Computed values

Q: What does PBEsol give for marcasite-type OsAs2 (under biaxial strain of +0.5% in the (010) plane)?
A: The lowest optical-branch frequency at the BZ center (negative for an imaginary mode) is 129.1 cm⁻¹.